Calculated properties

the reaction SiF2* → SiF* + F* on Mo/Si-terminated tetragonal MoSi2(110) / r²SCAN+rVV10//rev-vdW-DF2 (remark: not checked against measurements) / reaction energy with each species adsorbed separately 0.40 eV